First-principles data

According to LDA on r²SCAN+rVV10 geometries, a free-standing (001) film of 6 cation layers cut from polar orthorhombic (Pca21) ZrO2 (polar axis c, 1×2 cell, with 2 × (OH⁻ added on the positive face and H⁺ added on the negative face), doped with 2 Y for Zr and 1 O vacancy per 53 Å² cell, dopants in the middle layers) (remark: not checked against measurements; the doped film is only metastable; includes a rearrangement of a face; sensitive to the arrangement of H; its sign can depend on which middle layer the dopants took) has a doping-induced change in the vacuum level difference (positive polar surface minus negative polar surface) of -1.33 eV. At the r²SCAN on r²SCAN+rVV10 geometries level, a substrate-free Hf0.5Zr0.5O2 film with a thickness of 6 cation layers, cut parallel to the (001) plane of the polar Pca21 crystal (polar axis c, Hf and Zr in alternate planes, 1×2 cell, with 2 × (OH⁻ added on the positive face and H⁺ added on the negative face), doped with 1 Y for Hf and 1 interstitial H per 53 Å² cell, dopants in the middle layers) (remark: not checked against measurements; sensitive to the arrangement of H; its sign can depend on which middle layer the dopants took) shows a doping-induced change in the vacuum level difference (positive polar surface minus negative polar surface) of 0.20 eV. According to r²SCAN+rVV10, a substrate-free HfO2 film with a thickness of 6 cation layers, cut parallel to the (111) plane of the polar Pca21 crystal (polar axis c, with 1 × (OH⁻ added on the positive face and H⁺ added on the negative face), doped with 1 La for Hf and 1 interstitial H per 45 Å² cell, dopants in the middle layers) (remark: not checked against measurements; sensitive to the arrangement of H; its sign can depend on which middle layer the dopants took) has a doping-induced change in the vacuum level difference (positive polar surface minus negative polar surface) of -0.20 eV.